DFT results

Q: What does r²SCAN give for Sc2Zr8O19 (P-4m2)?
A: The electrons per atom (filled shells, Sc 3d) is 1.2, the band centre from the valence band top (filled shells, Sc 3d) is -2.91 eV, the electrons per atom (filled shells, Zr 4d) is 1.7, the band centre from the valence band top (filled shells, Zr 4d) is -3.70 eV, the electrons per atom (filled shells, O 2p) is 4.9 and the band centre from the valence band top (filled shells, O 2p) is -2.61 eV.

Task: estimate the r²SCAN+rVV10 result for rhombohedral K2PbBeBr6 (R3).
Answer: electron mass (in the ab plane) 0.96 m_e and electron mass (along c) 0.98 m_e

Q: What does HSE give for K2NaPuBr6 (P21/c)?
A: The calculated least direct gap is 3.52 eV.

Q: What does r²SCAN give for orthorhombic SrTcO3 (Imma)?
A: The mean Bader basin volume (Sr) is 15.6 Å³, the mean Bader basin volume (Tc) is 10.2 Å³ and the mean Bader basin volume (O) is 12.0 Å³.

Q: What does r²SCAN give for La2Rh4Zn3 (Cmce)?
A: The electrons per atom (filled shells, La 5d) is 2.4, the band centre from the Fermi level (filled shells, La 5d) is -2.59 eV, the electrons per atom (filled shells, La 4f) is 0.3, the band centre from the Fermi level (filled shells, La 4f) is -1.66 eV, the electrons per atom (filled shells, Rh 4d) is 8.6 and the band centre from the Fermi level (filled shells, Rh 4d) is -2.05 eV.

Task: estimate the r²SCAN result for tetragonal LaMg4 (I4/m).
Answer: interband ε2 (3 eV) 7.0 and interband ε2 (5 eV) 3.1

Q: What does r²SCAN give for TlCdScF6 (Imma)?
A: The energy above hull is 56 meV/atom, the cohesive energy is 4.50 eV/atom, the density is 4.72 g/cm³ and the formation energy with spin-orbit coupling is -3.089 eV/atom.

Q: What does r²SCAN+rVV10 give for tetragonal Cs2PoBr4Cl2 (I4/mmm)?
A: The band centre from the valence band top (filled shells, Cl 3p) is -1.72 eV.